Simulation summary

## Sr<sub>2</sub>Ni<sub>7</sub>F<sub>18</sub> [P-1]
PBE+U results
lattice constant a: 6.851 Å
lattice constant b: 7.246 Å
lattice constant c: 7.451 Å